DFT results

Within r²SCAN, ScMgAuSn (Pmmm) is found to have an electrons per atom (filled shells, Sc 3d) of 2.1, a band centre from the Fermi level (filled shells, Sc 3d) of -1.95 eV, an electrons per atom (filled shells, Au 5d) of 9.7, a band centre from the Fermi level (filled shells, Au 5d) of -4.93 eV, an electrons per atom (filled shells, Sn 5s) of 1.6 and a band centre from the Fermi level (filled shells, Sn 5s) of -7.71 eV.
Within r²SCAN+U, BaCuZn2F8 (P-1) is found to have an electrons per atom (filled shells, F 2p) of 5.8 and a band centre from the valence band top (filled shells, F 2p) of -2.76 eV.
Within r²SCAN, BaIn3Ge2 (C2/m) is found to have an electrons per atom (filled shells, Ge 4s) of 1.5, a band centre from the Fermi level (filled shells, Ge 4s) of -7.99 eV, an electrons per atom (filled shells, Ge 4p) of 3.1 and a band centre from the Fermi level (filled shells, Ge 4p) of -2.49 eV.
Within r²SCAN+rVV10, Cs2NpSe3 (C2/m) is found to have an electrons per atom (filled shells, Cs 5p) of 6.0, a band centre from the valence band top (filled shells, Cs 5p) of -8.16 eV, an electrons per atom (filled shells, Np 6d) of 2.2, an electrons per atom (filled shells, Np 5f) of 3.9, a band centre from the valence band top (filled shells, Np 5f) of -0.75 eV and an electrons per atom (filled shells, Se 4p) of 4.8.
Ca5Mg2Zn2Ga (P4/mbm) was studied in r²SCAN, where its electrons per atom (filled shells, Zn 3d) equals 10, its band centre from the Fermi level (filled shells, Zn 3d) equals -7.46 eV, its electrons per atom (filled shells, Ga 4s) equals 1.7, its band centre from the Fermi level (filled shells, Ga 4s) equals -5.89 eV, its electrons per atom (filled shells, Ga 4p) equals 3.5 and its band centre from the Fermi level (filled shells, Ga 4p) equals -1.29 eV.
Within r²SCAN, BaIrIn3 (I4mm) is found to have an electrons per atom (filled shells, Ba 5p) of 5.9, a band centre from the Fermi level (filled shells, Ba 5p) of -13.56 eV, an electrons per atom (filled shells, Ir 5d) of 8.3, a band centre from the Fermi level (filled shells, Ir 5d) of -1.96 eV, an electrons per atom (filled shells, In 5s) of 1.3 and a band centre from the Fermi level (filled shells, In 5s) of -5.38 eV.
Within r²SCAN, MgHf4Ru5 (P4/mmm) is found to have an electrons per atom (filled shells, Hf 5d) of 2.9, a band centre from the Fermi level (filled shells, Hf 5d) of -2.63 eV, an electrons per atom (filled shells, Ru 4d) of 7.5 and a band centre from the Fermi level (filled shells, Ru 4d) of -2.20 eV.
Within r²SCAN, Fr2EuF4 (I4/mmm) is found to have an electrons per atom (filled shells, Eu 5d) of 0.8, a band centre from the Fermi level (filled shells, Eu 5d) of -8.00 eV, an electrons per atom (filled shells, Eu 4f) of 6.8, a band centre from the Fermi level (filled shells, Eu 4f) of -0.15 eV, an electrons per atom (filled shells, F 2p) of 5.7 and a band centre from the Fermi level (filled shells, F 2p) of -7.02 eV.
Within r²SCAN+rVV10, NaTlBr2 (R-3m) is found to have an electrons per atom (filled shells, Tl 6s) of 1.9, a band centre from the valence band top (filled shells, Tl 6s) of -3.72 eV, an electrons per atom (filled shells, Tl 6p) of 0.8, an electrons per atom (filled shells, Br 4p) of 5.5 and a band centre from the valence band top (filled shells, Br 4p) of -1.83 eV.
Ti5Si4 (Pnma) was studied in r²SCAN, where its electrons per atom (filled shells, Ti 3d) equals 3.0, its band centre from the Fermi level (filled shells, Ti 3d) equals -1.73 eV, its electrons per atom (filled shells, Si 3p) equals 3.1 and its band centre from the Fermi level (filled shells, Si 3p) equals -3.21 eV.
Within r²SCAN, Sc3FeAl3Ge2 (P-62m) is found to have an electrons per atom (filled shells, Ge 4s) of 1.3, a band centre from the Fermi level (filled shells, Ge 4s) of -9.21 eV, an electrons per atom (filled shells, Ge 4p) of 3.3 and a band centre from the Fermi level (filled shells, Ge 4p) of -3.14 eV.
Within r²SCAN, RhIr3 (Cmmm) is found to have an electrons per atom (filled shells, Rh 4d) of 8.1, a band centre from the Fermi level (filled shells, Rh 4d) of -3.45 eV, an electrons per atom (filled shells, Ir 5d) of 7.8 and a band centre from the Fermi level (filled shells, Ir 5d) of -3.88 eV.
Within r²SCAN+rVV10, C10H18MgN12O6 (P-1) is found to have an electrons per atom (filled shells, H 1s) of 0.5 and a band centre from the valence band top (filled shells, H 1s) of -6.23 eV.
Within r²SCAN, Ca3(BH4)3(BO3) (Cmc21) is found to have an electrons per atom (filled shells, H 1s) of 1.0, a band centre from the valence band top (filled shells, H 1s) of -3.17 eV, an electrons per atom (filled shells, B 2p) of 2.4, a band centre from the valence band top (filled shells, B 2p) of -2.08 eV, an electrons per atom (filled shells, O 2p) of 5.1 and a band centre from the valence band top (filled shells, O 2p) of -2.16 eV.
Within r²SCAN, Rh2TaGa (I4/mmm) is found to have an electrons per atom (filled shells, Rh 4d) of 8.3, a band centre from the Fermi level (filled shells, Rh 4d) of -3.52 eV, an electrons per atom (filled shells, Ta 5d) of 3.8, a band centre from the Fermi level (filled shells, Ta 5d) of -3.69 eV, an electrons per atom (filled shells, Ga 4s) of 1.1 and a band centre from the Fermi level (filled shells, Ga 4s) of -7.97 eV.
Y2Ga3Sn3 (Pmmm) was studied in r²SCAN, where its electrons per atom (filled shells, Y 4d) equals 2.3, its band centre from the Fermi level (filled shells, Y 4d) equals -2.75 eV, its electrons per atom (filled shells, Ga 4s) equals 1.3, its band centre from the Fermi level (filled shells, Ga 4s) equals -5.66 eV, its electrons per atom (filled shells, Ga 4p) equals 1.9 and its band centre from the Fermi level (filled shells, Ga 4p) equals -3.28 eV.
Dy4Rh7Ge6 (Im-3m) was studied in r²SCAN, where its electrons per atom (filled shells, Ge 4p) equals 2.8 and its band centre from the Fermi level (filled shells, Ge 4p) equals -3.24 eV.
Ir2FeGa (P4/mmm) was studied in r²SCAN, where its electrons per atom (filled shells, Ga 4p) equals 2.3 and its band centre from the Fermi level (filled shells, Ga 4p) equals -5.34 eV.
La2PdAu3Sn2 (P3m1) was studied in r²SCAN, where its electrons per atom (filled shells, La 5d) equals 2.1, its band centre from the Fermi level (filled shells, La 5d) equals -2.66 eV, its electrons per atom (filled shells, La 4f) equals 0.2, its band centre from the Fermi level (filled shells, La 4f) equals -2.27 eV, its electrons per atom (filled shells, Pd 4d) equals 9.3 and its band centre from the Fermi level (filled shells, Pd 4d) equals -2.89 eV.
Within r²SCAN, CuAu5 (P4/mmm) is found to have an electrons per atom (filled shells, Cu 3d) of 9.8, a band centre from the Fermi level (filled shells, Cu 3d) of -2.53 eV, an electrons per atom (filled shells, Au 5d) of 9.8 and a band centre from the Fermi level (filled shells, Au 5d) of -4.38 eV.
Sr3GaAl3 (C2/m) was studied in r²SCAN, where its electrons per atom (filled shells, Ga 4s) equals 1.2, its band centre from the Fermi level (filled shells, Ga 4s) equals -6.55 eV, its electrons per atom (filled shells, Ga 4p) equals 2.8, its band centre from the Fermi level (filled shells, Ga 4p) equals -2.49 eV, its electrons per atom (filled shells, Al 3p) equals 2.7 and its band centre from the Fermi level (filled shells, Al 3p) equals -1.70 eV.
Within r²SCAN, LuThPd2 (Amm2) is found to have an electrons per atom (filled shells, Th 5f) of 0.5, a band centre from the Fermi level (filled shells, Th 5f) of -2.28 eV, an electrons per atom (filled shells, Pd 4d) of 9.1 and a band centre from the Fermi level (filled shells, Pd 4d) of -3.81 eV.
C17H15ClO2S (P-1) was studied in r²SCAN+rVV10, where its electrons per atom (filled shells, C 2p) equals 2.8, its band centre from the valence band top (filled shells, C 2p) equals -4.74 eV, its electrons per atom (filled shells, H 1s) equals 0.7, its band centre from the valence band top (filled shells, H 1s) equals -5.19 eV, its electrons per atom (filled shells, O 2p) equals 4.4 and its band centre from the valence band top (filled shells, O 2p) equals -3.92 eV.
Within r²SCAN, La3CrC3 (Cmcm) is found to have an electrons per atom (filled shells, La 5d) of 2.0, an electrons per atom (filled shells, La 4f) of 0.2, a band centre from the Fermi level (filled shells, La 4f) of -2.00 eV, an electrons per atom (filled shells, Cr 3d) of 4.9, a band centre from the Fermi level (filled shells, Cr 3d) of -2.37 eV and an electrons per atom (filled shells, C 2p) of 3.2.